| Crystal | Symmetry | Case | Theory | Remark | Result |
|---|---|---|---|---|---|
| Mg1 Pt1 Rh6 | C2/m | - | rMS-RPBEl | - | calculated band gap 0.00 eV |
| ZnCd3SeTe3 | Amm2 | - | r2SCANh | - | calculated smallest direct gap 1.563 eV |
| S10 Sn3 Ta2 | P3̄m1 | - | r2SCAN+D3(BJ) | - | density of states within about 0.4 eV of the Fermi level 0.242 states/eV per atom |
| C₄H₇BrINSe₂ | Cc | on the lattice of C4H7BrINS2 | r2SCAN | doubtful | hole mass (harmonic mean over directions) 2.745 m_e |
| O2 Se2 Sr2 Zr1 | I4/mmm | - | r2SCAN | doubtful | electron effective mass 0.68 m_e |
| NbSe | P-6m2 | on the lattice of NbS | SCAN | - | density of states within about 0.2 eV of the Fermi level 0.525 states/eV per atom; mean Fermi velocity 5.983 10⁵ m/s |
| Ba2OTe | P4/nmm | - | r2SCAN | - | onset of strong absorption (10 per μm) 3.241 eV; reflectance at 589 nm 17.57 %; refractive index at 589 nm 2.443; extinction coefficient at 589 nm 0.001; refractive index at 193 nm 1.916; extinction coefficient at 193 nm 1.599 |
| C₁₂H₁₆CdN₂Se₈ | C2/m | - | HSE06+D3(BJ) | - | calculated band gap 1.74 eV |